Crystal & Case & Theory & Remark & Result \\
\hline
clean Si(111)-2×2 with adatoms & reaction Si2H6(g) → Si2H5* + H* (dissociative adsorption; Si2H5 goes to the Si rest atom and H to the Si adatom) at an adatom and the nearest rest atom (bare Si and bare Si), 1.54 nm² cell & transition-state theory on HSE06-D3(BJ)//r²SCAN+rVV10 & r2SCAN+rVV10 missed its lab check on barriers; a lower path may exist & log k (base 10, s⁻¹) referenced to the adsorbed state, T = 800 °C 9.2; log k (base 10, s⁻¹) referenced to the adsorbed state, T = 1000 °C 9.7 \\
adsorbate-free Si$_{0.5}$Ge$_{0.5}$(001)-(2×1) with its in-plane lattice constrained to that of Si (−2.0%) & reaction AsH3(g) → AsH2* + H* (dissociative adsorption) at the two atoms of one dimer (bare Ge and bare Ge), 2.36 nm² slab cell & transition-state theory on rev-vdW-DF2//r²SCAN+rVV10 & r2SCAN+rVV10 missed its lab check on barriers; one random arrangement of the alloy & log k (base 10, s⁻¹) referenced to the adsorbed state, T = 800 °C 9.0; log k (base 10, s⁻¹) referenced to the adsorbed state, T = 1000 °C 9.6 \\
α-cristobalite SiO2(101) with 4.9 single silanols per nm² & reaction O-H* + AlMe2(OiPr) → O-AlMe2* + iPrOH (first ligand exchange), 1.63 nm² cell & transition-state theory on HSE06-D3(BJ)//r²SCAN+rVV10 & r2SCAN+rVV10 missed its lab check on barriers; the products lie above the transition state & decadic logarithm of the unimolecular rate constant (s⁻¹) for reaction of the adsorbed complex at 100 °C 10.7; decadic logarithm of the unimolecular rate constant (s⁻¹) for reaction of the adsorbed complex at 200 °C 11.1; decadic logarithm of the unimolecular rate constant (s⁻¹) for reaction of the adsorbed complex at 300 °C 11.3; decadic logarithm of the unimolecular rate constant (s⁻¹) for reaction of the adsorbed complex at 400 °C 11.4 \\